DFT results

[TASK] N-for-O substitution near the interface of a-SiO₂ capping a-InGaZnO₄ (model 2), z = 1.5 Å into amorphous InGaZnO₄, with z = 0 at interface 1 (remark: one site in one model; a metastable level in HSE06; the glass itself may hold the carrier; a nearby site is lower; a lower state of another sort isn't counted; includes a wider rearrangement of the stack; an unsure charge correction; the same calculation in HSE06 missed its lab check): thermodynamic charge-state transition energy (+3/+2) measured from the valence band top of amorphous InGaZnO₄ = 0.61 eV
[HSE] N on O's site near the interface of amorphous Al2O3 on amorphous InGaZnO4, 6.6 Å into the amorphous InGaZnO4 from interface 2, at a site bonded to 2 Ga + 1 In + 1 Zn (remark: one site in one model; a metastable level; the glass itself may hold the carrier; includes a wider rearrangement of the stack; not converged with the cell's size; an unsure charge correction; its depth differs with its charge; this method missed its lab check): thermodynamic charge-state transition energy (+3/+2) measured from the valence band top of amorphous InGaZnO₄ = 2.27 eV, CTL (+3/+2) depth below the a-InGaZnO₄ CBM = 0.35 eV, thermodynamic charge-state transition energy (+3/+2) measured from the valence band top of amorphous Al₂O₃ = 2.21 eV, CTL (+3/+2) depth below the a-Al₂O₃ CBM = 3.23 eV, thermodynamic charge-state transition energy (+2/+1) measured from the valence band top of amorphous InGaZnO₄ = 1.93 eV, CTL (+2/+1) depth below the a-InGaZnO₄ CBM = 0.70 eV